{"compound": "LiBiTe₂", "space_group": "R3̄m, #166", "method": "HSE06 hybrid DFT", "calculated E_gap [eV]": 1.6}
{"compound": "BaAuP", "space_group": "P63/mmc", "method": "r2SCAN meta-GGA", "total magnetic moment per atom [μB per atom]": 0.0}
{"compound": "EuInBS₄", "space_group": "Cc, #9", "method": "r2SCAN+rVV10", "maximum on-site magnetic moment [μ_B]": 6.81, "J_s [T]": 0.53, "energy of the lowest non-ferromagnetic order relative to the ferromagnetic state [meV per magnetic atom]": 2}
{"compound": "NaY₂C", "space_group": "P3̄m1, #164", "method": "r2SCAN meta-GGA", "E_form [eV atom⁻¹]": -0.3}
{"compound": "CeCoSi", "space_group": "P4/nmm, #129", "method": "DFT (PBE)", "E_form [eV atom⁻¹]": -0.7}
{"compound": "NaZn₄As₃", "space_group": "R3m, #160", "method": "r2SCAN meta-GGA", "bulk modulus B [GPa]": 50}
{"compound": "Tl₃CdSbO₅", "space_group": "P1̄, #2", "method": "r2SCAN+rVV10", "D_calc [g/cc]": 8.26, "energy relative to the most stable decomposition products [meV/atom]": 23, "atomisation energy per atom [eV atom⁻¹]": 3.74}
{"compound": "GdBi₂O₄Br", "space_group": "P4/mmm, #123", "method": "r2SCAN+rVV10", "total magnetic moment per atom [μB per atom]": 0.0}
{"compound": "Na₅Cu₄O₉", "space_group": "C2/m, #12", "method": "HSE06 hybrid DFT", "bandgap calculated with the HSE06 hybrid functional [eV]": 2.55}
{"compound": "RbNaCoO3", "space_group": "C2/c", "method": "r2SCAN+U", "maximum on-site magnetic moment [μ_B]": 2.14, "J_s [T]": 0.00, "energy of the lowest non-ferromagnetic order relative to the ferromagnetic state [meV per magnetic atom]": -21}
{"compound": "Sr3CuRu2O9", "space_group": "C2/c", "method": "HSE06 hybrid DFT", "calculated direct gap E_g^dir [eV]": 2.35, "D_calc [g/cc]": 6.14}
{"compound": "NaLuHf₂O₆", "space_group": "R3, #146", "method": "r2SCAN meta-GGA", "total magnetic moment per atom [μB per atom]": 0.0}
{"compound": "NbOCl₂", "space_group": "P2₁/c, #14", "method": "r2SCAN+rVV10", "total magnetic moment per atom [μB per atom]": 0.0}
{"compound": "Y₃Mg₃NiSi₂", "space_group": "P6̄2m, #189", "method": "r2SCAN meta-GGA", "D_calc [g/cc]": 4.00, "atomisation energy per atom [eV atom⁻¹]": 4.08, "DOS at the Fermi level [per eV per atom]": 0.33}
{"compound": "V₄AlGeC₂", "space_group": "P6̄m2, #187", "method": "r2SCAN meta-GGA", "total magnetic moment per atom [μB per atom]": 0.0}
{"compound": "Ti2VSi4Sb2", "space_group": "Cmcm", "method": "DFT (PBE)", "shear modulus of elasticity [GPa]": 99, "Young's modulus [GPa]": 234}